In6P2AsSb3 in Pm, Bi substituting for Sb (site 3 of 3), 1 in 6 by DFT-PBEsol => substitution energy 0.38 eV
CsZnAs in P6$_{3}$/mmc by DFT (r2SCAN) => calculated widest gap near the Fermi level 0.743 eV, calculated gap between filled and empty levels 0.743 eV
(100)-oriented Ta$_{2}$SnSe$_{4}$ surface in Imm2, 6.8 Å film by DFT-PBEsol => work function 4.30 eV
Ti2InGa in P4/mmm, neutral O interstitial, 32-atom cell by BEEF-vdW => density of states within about 0.4 eV of the Fermi level 0.753 states/eV per atom
Y$_{3}$Cu$_{7}$Zn$_{2}$ in C2/m, tantalum-for-yttrium substitution (Ta$_{Y}$) (16-fold site), 1 in 9 by DFT (r2SCAN) => lattice constant a 8.922 Å, lattice constant b 5.152 Å, lattice constant c 8.714 Å, mean distance from the doped site to its 16 nearest neighbours 3.000 Å, change in volume per atom -1.836 %
Rb$_{2}$KAg$_{3}$Sb$_{2}$ in R$\bar{3}$m by DFT (r2SCAN) => lattice constant a 6.360 Å, lattice constant c 22.95 Å
V$_{5}$Al in C2/m, niobium-for-vanadium substitution (Nb$_{V}$) (site 1 of 3), 1 in 20 by optB86b-vdW => density of states within about 0.4 eV of the Fermi level 1.113 states/eV per atom
Cd$_{2}$HgZnTe$_{4}$ in R3m by DFT (r2SCAN) => lattice constant a 4.556 Å, lattice constant c 44.86 Å
BaMgCu2 in R-3m, (11-20) surface, 9.0 Å film by DFT-PBEsol => density of states within about 0.2 eV of the Fermi level 0.596 states/eV per atom
MoReS3Se in Cm, sheet, 1 layer by optPBE-vdW (remark: doubtful: it includes the strain energy of another functional's geometry) => formation energy -0.53 eV/atom
Rb$_{2}$PbTe$_{2}$ in Ibam, neutral lead vacancy (V$_{Pb}$), 30-atom cell by DD-PBE0 => calculated widest gap near the Fermi level 1.441 eV, calculated gap between filled and empty levels 0.817 eV, net spin moment of the cell 2 μB, largest spin moment on one atom 0.161 μB
LiNbO3-type NiTiO$_{3}$, antimony-for-nickel substitution (Sb$_{Ni}$), 1 in 8 by hybrid DFT (HSE06) (remark: not the ground state) => substitution energy 4.14 eV
Pt$_{7}$Al in Fm$\bar{3}$m, neutral platinum vacancy (V$_{Pt}$) (next to 12 Pt), 32-atom cell, Al-rich by PBEsol+SOC => formation energy 1.06 eV
Ta$_{6}$SbAs$_{8}$P$_{3}$ in Cm, middle pair by DFT (r2SCAN) => density of states within about 0.4 eV of the Fermi level 0.135 states/eV per atom
(100)-oriented Au$_{4}$InSi surface in P$\bar{1}$, 13.4 Å film by hybrid DFT (HSE06) => calculated band gap 0.00 eV
Cs2PSe5 in P-1, Si substituting for P, 1 in 4 by hybrid DFT (HSE06) => calculated widest gap near the Fermi level 2.456 eV, calculated gap between filled and empty levels 0.000 eV